First-principles data

crystal	symmetry	case	functional	remark	result
α-cristobalite SiO2(101) surface with 4.9 single silanol groups/nm²	-	reaction O-Sn(NMe2)3* + H2O2 → O-Sn(NMe2)2(OOH)* + HNMe2 (co-reactant's ligand exchange; following O-H* + Sn(NMe2)4 → O-Sn(NMe2)3* + HNMe2; the grafted Sn is bonded to one O of the surface), simulation cell of area 1.63 nm²	r2SCAN+rVV10	this method missed its lab check on barriers	E_act (adsorbed reactants → TS) 0.09 eV; ΔE‡ relative to separated reactants -0.89 eV; reverse barrier height measured from the adsorbed product state 0.37 eV; overall ΔE‡ including the desorption step (greatest rise from any state to any that follows it) 0.96 eV
SiHMe3 adsorbed on amorphous Al2O3 with 7.2 F per nm²	-	coverage 0.90 × 10¹⁴ cm⁻², molecular state	RPBE-D3//r2SCAN+rVV10	not checked against measurements; one small patch, and a learned potential made the glass; the surface is metastable, as it has a lower form	ΔE_ads (negative means binding) -0.88 eV
hydroxylated monoclinic HfO2 (-111) facet with 2.3 terminal OH and 2.3 μ-OH groups per nm²	-	S atom (bonded to O and Hf of the surface) of adsorbed atomic S, 0.76 nm⁻² coverage	HSE06 ΔSCF on r2SCAN+rVV10 geometries	its lab check passed, but had no case like this; a bond of the surface opens	S 2p3/2 core ionization energy (relative to the vacuum level of the surface with no adsorbate, calibrated using one experimental peak) 167.59 eV
a single Pd adatom on Ge(100)-(2×1), with one H on each dimer atom	-	-	r2SCAN+rVV10	this method missed its lab check on metal adatoms; one such structure, met by chance	adsorption energy from the free atom, once it has entered or rearranged the surface -3.563 eV
[Ca(C2H5O7P2)(H2O)6]⁻ in aqueous solution	-	capped trigonal prismatic, singlet, ligand bound by 1 phosphoryl O, protonated at alcohol O and phosphoryl O; ligand, in any protonation state: 1-hydroxyethane-1,1-diphosphonate	B3LYP-D4/C-PCM with 12 explicit outer waters	-	Ca–O(ligand phosphoryl) bond distance (mean) 2.285 Å; d_avg(Ca–OH₂) 2.482 Å; number of hydrogen bonds donated to outer-sphere water molecules 10; number of hydrogen bonds donated to the solute by outer-shell water molecules 9
AlN	F-43m	pure shear stress on the (111) plane in the [11-2] direction	RPBE	-	τ_true(γ = 21%) 9.56 GPa; τ_true(γ = 24.5%) 10.3 GPa; τ_true(γ = 28%) 11.0 GPa; τ_true(γ = 31.5%) 11.6 GPa; τ_true(γ = 35%) 12.1 GPa; τ_true(γ = 36.8%) 12.1 GPa
Al	Fm-3m	Fe on Al's site	PBEsol on r2SCAN geometries	not checked against measurements	E_sol(Fe) vs. bulk Fe -0.26 eV
AlH(CH3)* on Al-terminated NiAl(100)	-	-	optB88-vdW//rev-vdW-DF2	the same calculation in rev-vdW-DF2 missed its lab check	E_f relative to Al(s) and CH4(g) -0.94 eV
Mo on the Ti sublattice at the (131) twin in C54 TiSi2	-	coverage of 1.37 solute atoms per nm², with c the longest axis and a the shortest	RPBE	not checked against measurements; the solute's site lies off the boundary plane	E_seg (best site, relative to the matching site in bulk TiSi2, negative if bound) 0.07 eV
Si	Fd-3m	ordered alloy with Se on 1 of 16 Si sites, neutral Si15Se cell of symmetry R3m, in shear on (111) along [11-2], other stresses relaxed	r2SCAN	the cell distorts with no load, and only one orientation of that was followed; a metastable form, as the cell has a lower one with no load	interatomic distance of the most elongated Si-Se neighbor pair at 11.4% applied shear strain 2.413 Å; interatomic distance of the most elongated Si-Se neighbor pair at 11.8% applied shear strain 2.418 Å
amorphous In-Zn oxide (In:Zn = 1:5)	-	O atom (bonded to 4 Zn; 3.65 Å from the defect) at an O vacancy (charge +2; the missing O was bonded to 4 Zn; nearest metals Zn at 1.7 Å, Zn at 2.4 Å, Zn at 2.7 Å, Zn at 2.9 Å and In at 3.1 Å)	r2SCAN	not checked against measurements; a learned potential made the glass; includes a lasting rearrangement of the glass; without the cell's charged background, about 0.2 eV higher per unit of positive charge; with the core hole its sign may differ	initial-state oxygen 1s core-electron binding energy minus its mean value in the film without defects 0.37 eV; O 1s binding energy shift without final-state effects, relative to the same atom in the absence of the defect 0.38 eV
an extra La atom in amorphous GeO2	-	charge +1, mean over cells	r2SCAN+rVV10 on r2SCAN geometries	not checked against measurements; a learned potential made the glass; a lower path may be missing; charge or spin leaves the guest in some cells	barrier to diffuse 10 Å from its lowest-energy site 3.16 eV
4H-SiC	-	silicon–magnesium complex (Si_C–Mg_Si), 4H polytype, charge -1, spin 1/2, on the quasi-cubic site of C and the quasi-cubic site of Si, about C3v symmetry, nucleus: Si with 3 Si at 2.17 Å and 1 Mg at 2.40 Å, part of the defect and with the most spin	PBEsol on HSE06 geometries	the isotropic part lacks core polarization	²⁹Si Fermi contact term -253 MHz; anisotropic ²⁹Si hyperfine constant b (A∥ = a + 2b) -52.6 MHz
gas-phase reaction Si(NH2)3(OCH3) + NH3 → Si(NH2)4 + CH3OH	-	-	PBE0-D3(BJ)//ωB97X-D3(BJ)	the same calculation in ωB97M-V missed its lab check on activation energies	enthalpy of the singlet transition state relative to the separated reactants at 298 K 100.3 kJ mol⁻¹
zinc blende GaAs	F-43m	oxygen–magnesium complex (O_As–Mg_Ga), charge 0, Cs symmetry, atom: the defect's Mg, with 1 O and 3 As as neighbours	r2SCAN	-	maximum eigenvalue of the atom's 3×3 on-site Hessian block (all other atoms frozen) 9.27 eV/Å²; on-site IFC (intermediate axis, other atoms fixed) 5.66 eV/Å²; lowest eigenvalue of the single-atom Hessian (all other atoms frozen) 5.20 eV/Å²
Mo2C	Pbcn	molybdenum-site rhenium (Re_Mo)	r2SCAN	not checked against measurements	solution energy of Re relative to bulk Re and bulk Mo 0.54 eV